DFT results

Compound	System	Theory	Remark	Result
the gas-phase reaction Rh(Me-amd)(cod) + H2 → RhH(cod) + HMe-amd	Me-amd: N,N'-dimethylacetamidinato, cod: 1,5-cyclooctadiene	CCSD(T)//PBE0-D3(BJ)	not checked against measurements	molar enthalpy of reaction, Δ_rH_m, at 298 K 152.8 kJ mol⁻¹
the gas-phase reaction AlH2(CH3CH(CH3)O) → AlH2 + CH3CH(CH3)O	-	RPBE//PBE0-D3(BJ)	not checked against measurements	298 K enthalpy of reaction 425.6 kJ mol⁻¹
gas-phase formation of BCl2SiCl3 and SiCl4 from BCl3 and Si2Cl6 by silylation	-	ωB97M-V//ωB97X-D3(BJ)	not checked against measurements	H(products) − H(reactants) at 298 K -4.6 kJ mol⁻¹; reaction Gibbs free energy (T = 100 °C, p = 1 bar) -8.7 kJ mol⁻¹; reaction Gibbs free energy (T = 200 °C, p = 1 bar) -10.2 kJ mol⁻¹; reaction Gibbs free energy (T = 300 °C, p = 1 bar) -11.7 kJ mol⁻¹; reaction Gibbs free energy (T = 400 °C, p = 1 bar) -13.2 kJ mol⁻¹
gas-phase formation of BCl2SiHCl2 and HCl from BCl3 and SiH2Cl2 by silylation	-	CCSD(T)//ωB97X-D3(BJ)	not checked against measurements	H(products) − H(reactants) at 298 K 88.0 kJ mol⁻¹
the gas-phase oxidative addition RuCl4 + NH3 → RuH(NH2)Cl4	-	r²SCAN-D4//ωB97X-D3(BJ)	the same calculation in ωB97M-V missed its lab check on transition metals' reaction enthalpies; a ground state's spin is unsure; spin-contaminated; a species has a lower, rearranged form; a species is a high-lying triplet, not what would really form	H(products) − H(reactants) at 298 K 93.8 kJ mol⁻¹
gas-phase reaction Ru(dmpd)2 + NH3 → Ru(dmpd)(NH2) + Hdmpd	dmpd: 2,4-dimethylpentadienyl	r²SCAN-D4//PBE0-D3(BJ)	not checked against measurements	molar enthalpy of reaction, Δ_rH_m, at 298 K 161.1 kJ mol⁻¹
gas-phase reaction AsH2(OiPr) → AsH2(OH) + propene	-	ωB97M-V//PBE0-D3(BJ)	not checked against measurements	molar enthalpy of reaction, Δ_rH_m, at 298 K 68.6 kJ mol⁻¹; Gibbs free energy of reaction at 298 K and 1 bar 18 kJ mol⁻¹; Gibbs free energy of reaction at 500 K and 1 bar -17 kJ mol⁻¹; Gibbs free energy of reaction at 700 K and 1 bar -51 kJ mol⁻¹
bimolecular gas-phase exchange Hf(CH3O)4 + Al(CH3)3 → Hf(CH3O)3(CH3) + Al(CH3O)(CH3)2	-	PBE0-D3(BJ)//ωB97X-D3(BJ)	not checked against measurements	H(products) − H(reactants) at 298 K 25.3 kJ mol⁻¹
the gas-phase reaction BH2OC(CH3)(CHC(CH3)(O)) → BHOC(CH3)(CHC(CH3)(O)) + H	-	ωB97M-V//PBE0-D3(BJ)	not checked against measurements	298 K enthalpy of reaction 245.2 kJ mol⁻¹
gas-phase reaction B(OtBu)3 + H2S → B(OtBu)2(SH) + tBuOH	-	ωB97M-V//PBE0-D3(BJ)	not checked against measurements	molar enthalpy of reaction, Δ_rH_m, at 298 K 70.9 kJ mol⁻¹; Gibbs free energy of reaction at 298 K and 1 bar 58 kJ mol⁻¹; Gibbs free energy of reaction at 500 K and 1 bar 48 kJ mol⁻¹; Gibbs free energy of reaction at 700 K and 1 bar 36 kJ mol⁻¹
gas-phase reaction CH3C(CH3)2CH3 → CH3C(CH2)(CH3)CH3 + H	-	r²SCAN+rVV10//PBE0-D3(BJ)	not checked against measurements	298 K enthalpy of reaction 407.2 kJ mol⁻¹
gas-phase reaction La(NEtMe)3 → LaH(NEtMe)2 + MeN=CHMe	-	r²SCAN-D4//PBE0-D3(BJ)	not checked against measurements	molar enthalpy of reaction, Δ_rH_m, at 298 K 175.2 kJ mol⁻¹
gas-phase reaction Zr(OEt)4 + H2S → Zr(OEt)3(SH) + EtOH	-	ωB97M(2)//PBE0-D3(BJ)	not checked against measurements	molar enthalpy of reaction, Δ_rH_m, at 298 K 36.3 kJ mol⁻¹
gas-phase reaction CH3CHO → CH3CO + H	-	rev-vdW-DF2//PBE0-D3(BJ)	not checked against measurements	298 K enthalpy of reaction 366.6 kJ mol⁻¹
the gas-phase reaction BiH2(iPr) → BiH + C3H8	-	ωB97M(2)//PBE0-D3(BJ)	not checked against measurements; spin-orbit coupling is treated only roughly	molar enthalpy of reaction, Δ_rH_m, at 298 K -22.4 kJ mol⁻¹
gas-phase reaction Al(N(CH3)2)(CH3)2 → Al(CH3) + N(CH3)3	-	rev-vdW-DF2//PBE0-D3(BJ)	not checked against measurements	298 K enthalpy of reaction 240.1 kJ mol⁻¹